self-trapped-hole peroxide center with net charge +2 in amorphous In-Ga mixed oxide ([In]:[Ga] = 3:1), on atoms up to a few Å from a valence-band-edge O atom initially bound to Ga at 1.90 Å and to In at 2.13 and 2.18 Å
functional: DD-PBE0
remark: a learned potential made the glass; not checked against measurements, and a related check on crystals missed; a single hole may be bound too weakly; one site in one model; includes a lasting rearrangement of the glass
transition level ε(+/2+) measured down from the CBM: 1.11 eV
transition level ε(+/2+) measured from the VBM: 1.92 eV

α-quartz SiO2 (P3221), S on O's site next to interstitial F, charge +1
functional: r2SCAN meta-GGA
remark: such values missed their lab check; the frozen core may make Si's shifts 10 to 20% too large
Si 2p initial-state CLS (binding-energy scale, perfect-crystal reference) of one atom at a distance of 2.3 Å from the defect centre: 1.60 eV
Si 2p initial-state CLS (binding-energy scale, perfect-crystal reference) of one atom at a distance of 2.4 Å from the defect centre: 1.51 eV
initial-state Si 2p core-level binding-energy shift relative to the perfect crystal (single atom 3.0 Å from the defect center, lower value of the 2 inequivalent sites at that distance): 0.74 eV
initial-state chemical shift of the silicon 2p binding energy, referenced to the perfect lattice, for the atom with the higher value of 2 distinct kinds lying 3.0 Å from the centre of the defect: 1.03 eV
Si 2p initial-state CLS (binding-energy scale, perfect-crystal reference) of one atom at a distance of 3.1 Å from the defect centre: 0.91 eV

gas-phase ion-pair formation e⁻ + GaCl2(OMe) → GaCl(OMe)⁺ + Cl⁻ + e⁻
functional: B2GP-PLYP-D3(BJ)//ωB97X-D3(BJ)
remark: not checked against measurements
thermochemical reaction threshold ΔE(0 K): 8.39 eV

tetragonal polymorph of ZrO$_2$ (P42/nmc) with titanium replacing 9.38% of the host cations, unstressed, disorder represented by a single Zr$_{29}$Ti$_3$O$_{64}$ quasirandom cell
functional: DFT-LDA
remark: the same calculation in r2SCAN+rVV10 missed its lab check
ΔE relative to the polar Pca2_1 phase: 0.4 meV per formula unit

molybdenum (Mo) (Im$\bar{3}$m, cubic), substitutional Au impurity
functional: RPBE + defect scattering theory
residual resistivity per atomic percent in the dilute limit: 7.04 μΩ cm per at.%

the gas-phase protolysis SiCl(CH3)3 + N2H4 → Si(CH3)3(NHNH2) + HCl
functional: PBE0-D3(BJ)//ωB97X-D3(BJ)
ΔH$_{rxn}$ at 298 K: 56.8 kJ mol⁻¹

GeO$_2$ film on the Ge(110) substrate, Ge atom (bonded to 1 H at 1.51 Å and 3 O at 1.74 to 1.77 Å; 2.0 Å into the amorphous GeO2 from the interface) in a stack
functional: HSE06 hybrid DFT
remark: one small model of the interface
Ge IAO charge (ground state): 1.36 e

bare noncrystalline HfO$_2$, reaction MoO2Cl2 → MoO2Cl* + Cl* at a full inhibitor layer of (dimethylamino)trimethylsilane (bound by SiMe3(NMe2) → SiC3H9* + C2H6N*; 0.8 per nm²), in-plane cell area 1.19 nm², pressure of the gas 10 Pa
functional: transition-state theory on HSE06-D3(BJ)//r2SCAN+rVV10
remark: not checked against measurements; one patch of a glass that a learned potential made; the product can fall back, so it assumes a further step that takes 1 s; with estimated vibrations
log10 of the site-normalised net rate (s⁻¹) at 250 °C, parallel reactions not considered: -0.6
log10 of the site-normalised net rate (s⁻¹) at 400 °C, parallel reactions not considered: -1.2
log10 of the site-normalised net rate (s⁻¹) at 550 °C, parallel reactions not considered: -3.3